DFT results

We ran PBEsol on ScPd₄Au₅ [No. 2] (remark: without LO-TO splitting) and found that its top optical phonon is 224 cm-1.
We ran PBEsol on Y6Sb5Se [C2/m] (remark: without LO-TO splitting) and found that its top optical phonon is 186 cm-1.
We ran PBEsol on YSc2Pd4In [R-3m] (remark: without LO-TO splitting) and found that its top optical phonon is 210 cm-1.
We ran EAM (force field) on ordered Zr₀.₅Ti₀.₅Fe [No. 123] (remark: without LO-TO splitting) and found that its top optical phonon is 261 cm-1.